DFT results

At the HSE level, Fe₃O₂(O₂)₃ (R3̄m, No. 166) shows a sizes of the largest moments within atomic spheres (Fe) of 3.90 μB and a sizes of the largest moments within atomic spheres (O) of 0.29 μB.